{"compound": "YOs2GeAs", "space_group": "#107", "method": "r2SCAN", "remark": "without LO-TO splitting", "highest-frequency Γ mode without LO–TO splitting [cm-1]": 288}
{"compound": "KBTiO4", "space_group": "I-4", "method": "PBEsol", "remark": "without LO-TO splitting", "highest-frequency Γ mode without LO–TO splitting [cm-1]": 1027}